DFT results

| compound | symmetry | case | method | remark | result |
|---|---|---|---|---|---|
| Co (cobalt) | Fm-3m | copper at a substitutional site, substitution level 1/27 | DFT (PBE) | - | density of states within about 0.4 eV of the Fermi level 1.081 states/eV per atom; spin polarisation near the Fermi level -70.41 %; net spin moment of the cell 43.39 μB; largest spin moment on one atom 1.757 μB |
| Al4 Cu1 Mn1 | I422 | - | DFT (PBE) | - | density of states within about 0.4 eV of the Fermi level 0.417 states/eV per atom; spin polarisation near the Fermi level 36.10 %; largest spin moment on one atom 1.209 μB |
| carrollite (copper cobalt sulfide) | - | silicon replacing cobalt, x_Si = 25% | r2SCAN meta-GGA | - | density of states within about 0.4 eV of the Fermi level 0.408 states/eV per atom |
| Pa3 Sb4 | I-43d | - | LAK | - | density of states within about 0.4 eV of the Fermi level 2.233 states/eV per atom |
| TaWGe2Si2 | Amm2 | - | DFT (PBEsol) | - | density of states within about 0.4 eV of the Fermi level 0.272 states/eV per atom |
| Bi1 Pt1 Te1 | P213 | - | optB88-vdW | - | density of states within about 0.4 eV of the Fermi level 0.451 states/eV per atom |
| Ti4Nb3Al9 | P4/mmm | Hf substituting for Ti (site 2 of 3), 1 in 8 | DFT (PBEsol) | - | density of states within about 0.4 eV of the Fermi level 0.630 states/eV per atom |
| B4 Cr1 Ti1 | P6/mmm | hafnium replacing titanium, substitution level 1/4 | WC | - | density of states within about 0.4 eV of the Fermi level 0.480 states/eV per atom; spin polarisation near the Fermi level 47.50 %; net spin moment of the cell 5.905 μB; largest spin moment on one atom 1.445 μB |
| ordered W0.5Mo0.5Ru3 | P-6m2 | neutral ruthenium monovacancy (site 2 of 2), supercell of 24 atoms | WC | - | density of states within about 0.4 eV of the Fermi level 0.975 states/eV per atom |
| Cd3 Pd1 | Pm-3m | cobalt replacing palladium, substitution level 1/8 | DFT (PBEsol) | - | density of states within about 0.4 eV of the Fermi level 0.397 states/eV per atom; spin polarisation near the Fermi level -12.28 % |
| TaWSSe3 | P3m1 | - | rVV10 | - | density of states within about 0.4 eV of the Fermi level 0.359 states/eV per atom |
| TaWSe4 | P-6m2 | - | DFT (PBEsol) | - | density of states within about 0.4 eV of the Fermi level 0.368 states/eV per atom |
| C4 Nb1 Zr3 | R-3m | boron replacing carbon (next to 6 Zr), substitution level 1/16 | r2SCAN meta-GGA | - | density of states within about 0.4 eV of the Fermi level 0.235 states/eV per atom |
| Pt1 Te1 | R-3m | neutral tellurium self-interstitial, supercell of 28 atoms | r2SCAN+rVV10 | - | density of states within about 0.4 eV of the Fermi level 0.413 states/eV per atom |
| NbSiC2 | P3m1 | - | r2SCAN meta-GGA | - | density of states within about 0.4 eV of the Fermi level 0.332 states/eV per atom |
| α-tungsten disilicide | - | - | r2SCAN meta-GGA | - | density of states within about 0.4 eV of the Fermi level 0.102 states/eV per atom |
| B27 titanium monosilicide | - | germanium replacing silicon, x_Ge = 12.5% | DFT (PBE) | - | density of states within about 0.4 eV of the Fermi level 0.406 states/eV per atom |
| MnPSe3 | - | sheet | DFT (PBEsol) | - | density of states within about 0.4 eV of the Fermi level 0.333 states/eV per atom; spin polarisation near the Fermi level 33.78 %; largest spin moment on one atom 3.984 μB |
| As2 Ba1 O1 Ti2 | P4/mmm | - | MS2 | - | density of states within about 0.4 eV of the Fermi level 0.516 states/eV per atom |
| Cd1 Li2 Pd1 | Fm-3m | - | optB88-vdW | - | density of states within about 0.4 eV of the Fermi level 0.314 states/eV per atom |
| NiAs-type ZrTe | P63/mmc | - | DFT (PBEsol) | - | density of states within about 0.4 eV of the Fermi level 0.413 states/eV per atom |
| MnB2 (manganese diboride) | P6/mmm | neutral manganese on the boron site, supercell of 24 atoms | DFT (PBE) | - | density of states within about 0.4 eV of the Fermi level 0.401 states/eV per atom; spin polarisation near the Fermi level 1.35 %; net spin moment of the cell 3.745 μB; largest spin moment on one atom 2.261 μB |
| Hf4TiC2N3 | Cm | Bi substituting for Hf (site 2 of 4), 1 in 12 | DFT (PBE) | - | density of states within about 0.4 eV of the Fermi level 0.272 states/eV per atom |
| Hf2TaNb2CN4 | Cm | - | DFT (PBEsol) | - | density of states within about 0.4 eV of the Fermi level 0.346 states/eV per atom |
| Sb4 Sr3 Zn4 | C2/m | - | r2SCAN meta-GGA | - | density of states within about 0.4 eV of the Fermi level 0.330 states/eV per atom |
| Fe2Co2PdPtMnNi | R3m | - | DFT (PBE) | - | density of states within about 0.4 eV of the Fermi level 1.141 states/eV per atom; spin polarisation near the Fermi level -51.11 %; largest spin moment on one atom 3.358 μB; energy of mixing from Fe2Co2PdPtNi2 and Fe2Co2PdPtMn2 in the R3m structure 12.65 meV/atom |
| NbWS2Se2 | P-6m2 | neutral Nb-on-W antisite, 24-atom cell | rev-vdW-DF2 | doubtful | density of states within about 0.4 eV of the Fermi level 0.515 states/eV per atom |
| ordered Pt2Ge0.25Si0.75 | P2/m | neutral silicon monovacancy (site 1 of 2), supercell of 24 atoms | DFT (PBEsol) | - | density of states within about 0.4 eV of the Fermi level 0.322 states/eV per atom |
| NbC (niobium monocarbide) | I4/mmm | neutral niobium monovacancy, (001)-oriented, in-plane biaxial strain of -0.8%, supercell size 32 atoms | DFT (PBEsol) | - | density of states within about 0.4 eV of the Fermi level 0.338 states/eV per atom |
| HfZrN2 | P4/mmm | neutral Zr-on-Hf antisite, under -0.8% of biaxial strain in the (001) plane, 32-atom cell | DFT (PBE) | - | density of states within about 0.4 eV of the Fermi level 0.296 states/eV per atom |
| Co2NiSi6 | I4/mmm | neutral Si vacancy (next to 4 Co), 45-atom cell | DFT-LDA | - | density of states within about 0.4 eV of the Fermi level 0.287 states/eV per atom |
| Rh3Si2 | P-3m1 | Fe substituting for Rh (12-fold site), 1 in 18 | r2SCAN+rVV10 | - | density of states within about 0.4 eV of the Fermi level 0.238 states/eV per atom; spin polarisation near the Fermi level -6.77 %; net spin moment of the cell 1.762 μB; largest spin moment on one atom 1.964 μB |